DFT results

1. Al$_2$CuRu(110) (Cmme), 6.5 Å thick: DFT (PBE) surface energy 1.62 J/m2
2. face-centered cubic Pd(001), 13.6 Å thick: PW91 (remark: doubtful: it includes the strain energy of another functional's geometry) surface energy 1.47 J/m2 [observed: Pd (fcc, Fm-3m): mean surface energy = 2.1 J/m²]
3. TaNbC2 (P4/mmm), (110) surface, 8.9 Å film: MACE-MPA-0 (machine-learned potential) surface energy 1.74 J/m2
4. Mg$_2$PCl(11-20) (P-6m2), 9.0 Å thick: MACE-MPA-0 (machine-learned potential) surface energy 0.29 J/m2
5. scheelite-type ReAgO$_4$(001), 11.6 Å thick: MACE-MPA-0 (machine-learned potential) surface energy 0.25 J/m2
6. ordered MgS$_{0.6}$Te$_{0.4}$(100) (I-4m2), 8.6 Å thick: SevenNet-l3i5 (machine-learned potential) surface energy 0.41 J/m2
7. WTaGeSi$_3$(010) (Amm2), 9.2 Å thick: DFT (PBEsol) surface energy 2.36 J/m2
8. GeZrO4 (Cmmm), (100) surface, 6.5 Å film: r2SCAN meta-GGA surface energy 0.84 J/m2
9. FeSi-type RuSi (P213), (001) surface, 7.1 Å film: DFT (PBE) surface energy 2.13 J/m2
10. ordered GaAs$_{0.4}$Sb$_{0.6}$(100) (Imm2), 8.4 Å thick: r2SCAN meta-GGA surface energy 0.58 J/m2
11. TiGeO$_4$(001) (P2$_1$/c), 7.4 Å thick: TPSS (remark: doubtful: it includes the strain energy of another functional's geometry) surface energy 1.18 J/m2
12. InAuAsCl(100) (Pmn2$_1$), 8.1 Å thick: DFT (PBE) surface energy -0.01 J/m2
13. Ni$_2$Fe$_3$(110) (I4/mmm), 7.1 Å thick: DFT (PBE) surface energy 2.38 J/m2
14. CoFeB$_2$(100) (Pmn2$_1$), 4.5 Å thick: PET-OMat-S (machine-learned potential) surface energy 3.00 J/m2
15. WMo2 (Fmmm), (001) surface, 13.3 Å film: EAM (force field) surface energy 2.06 J/m2
16. ordered Zr$_{0.5}$Ti$_{0.5}$GeSi(100) (C2), 6.6 Å thick: DFT (PBE) surface energy 1.50 J/m2
17. CuTa(11-20) (R-3m), 5.5 Å thick: RPBE (remark: doubtful: it includes the strain energy of another functional's geometry) surface energy 1.73 J/m2
18. 2H-AlN(10-10), 8.1 Å thick: PET-OMAD-S+D3(BJ) (machine-learned potential) surface energy 2.72 J/m2
19. stage-1 LiC$_6$(10-10), 7.5 Å thick: DFT (PBEsol) surface energy 4.06 J/m2
20. rhombohedral Bi(0001) (R-3m), 7.7 Å thick: DFT-LDA surface energy 0.34 J/m2 [observed: Bi (phase not stated): mean surface energy = 0.55 J/m² (523 K, approximate value)]
21. CuNiCo(110) (I4mm), 5.2 Å thick: DFT (PBEsol) surface energy 2.51 J/m2
22. RhO$_2$(100) (P4$_2$/mnm), 6.7 Å thick: SevenNet-l3i5 (machine-learned potential) surface energy 1.48 J/m2
23. CdAs(001) (Pbca), 8.0 Å thick: DFT (PBEsol) surface energy 0.44 J/m2
24. rutile TiO$_2$(110), 13.0 Å thick: SevenNet-0+D3(BJ) (machine-learned potential) surface energy 0.76 J/m2 [observed: TiO2 (rutile, P42/mnm): mean surface energy = 2.2 J/m² (surface enthalpy)]
25. Al$_2$YGe$_2$(11-20) (P-3m1), 8.5 Å thick: revPBE (remark: doubtful: it includes the strain energy of another functional's geometry) surface energy 0.84 J/m2
26. ordered Mg$_{0.75}$Cd$_{0.25}$(111) (Pm-3m), 10.2 Å thick: DFT (PBEsol) surface energy 0.62 J/m2
27. delta′-NbN(11-20), 6.0 Å thick: r²SCAN+D3(BJ) surface energy 3.30 J/m2
28. Ga$_2$Ge$_2$O$_7$(001) (C2/c), 4.6 Å thick: DFT (PBE) surface energy 0.88 J/m2
29. CsCl-type AlCo(110), 18.1 Å thick: DFT-LDA (remark: doubtful: it includes the strain energy of another functional's geometry) surface energy 2.53 J/m2
30. ordered PdGe$_{0.5}$Si$_{0.5}$(100) (Pmma), 4.9 Å thick: PET-OMat-S (machine-learned potential) surface energy 0.54 J/m2
31. cinnabar-type HgSe(10-10), 6.1 Å thick: DFT-LDA (remark: doubtful: it includes the strain energy of another functional's geometry) surface energy 0.42 J/m2
32. CsCl-type SiCo(110) (Pm-3m), 13.8 Å thick: DFT (PBEsol) (remark: doubtful: it includes the strain energy of another functional's geometry) surface energy 1.22 J/m2